Calculations on an O atom (of a hydroxyl; neighbours Zn at 2.02 Å (which has 4 O), Ga at 2.16 Å (5 O), In at 2.32 Å (6 O); H at 0.991 Å; 0.99 Å from the defect) at interstitial H (charge +1; as a hydroxyl; nearest metals Zn at 2.4 Å, Zn at 2.5 Å, In at 2.6 Å, Ga at 2.9 Å and In at 3.0 Å) in InGaZnO4 quenched into the amorphous state at 3 K ps⁻¹ (broadened by 1 eV, energy scale aligned to the experimental peak of ZnO) with r2SCAN with a full core hole (remark: such values missed their lab check; a learned potential made the glass; includes a lasting rearrangement of the glass) yield a photon energy at which the O K-edge absorption cross section first reaches 0.25 Mb of 533.65 eV, an O K-edge XAS centroid (528–548 eV) of 539.17 eV, an O K-edge XANES peak energy (peak 1 of 2) of 535.6 eV and a position of the 2nd of 2 oxygen K-edge absorption peaks of 539.2 eV.